Simulation summary

## skutterudite CoP3
HSE06 results
calculated direct band gap: 0.58 eV

## Li2Mn(CO3)2 (Fdd2)
HSE06 results
calculated direct band gap: 5.44 eV
volumetric mass density: 2.45 g/cm^3
decomposition energy (negative if stable): 41 meV/atom

## monoclinic CdAg2SiSe2S2 (C2, No. 5)
HSE06 results
calculated direct band gap: 1.90 eV

## β-CoO2H
r2SCAN results
calculated direct band gap: 1.82 eV